| Compound | Space group | System | Functional | Ionization potential [eV] |
|---|---|---|---|---|
| MgGeO3 (magnesium metagermanate) | P21/m, #11 | 2D sheet, 2-layer | r2SCAN+D3(BJ) | 8.3 |
| Ga2AlP2Sb | Imm2, #44 | (010) facet, 12.0 Å thin film | HSE06 | 5.0 |